- reaction Ru(tmm)(CO)3* → Ru(CO)3* + tmm* on Ru(10-15) precovered with 8.9 CO per nm², 1.69 nm² cell, tmm: trimethylenemethane: harmonic transition-state theory on r²SCAN+rVV10//rev-vdW-DF2 (remark: the same calculation in rev-vdW-DF2 missed its lab check on clean surfaces' barriers; the saddle has no imaginary mode on a rigid slab; may be too fast, as any rise to the separated fragments isn't counted) log10(reaction probability per collision from the gas) at 300 °C, site blocking by the layer ignored 0.0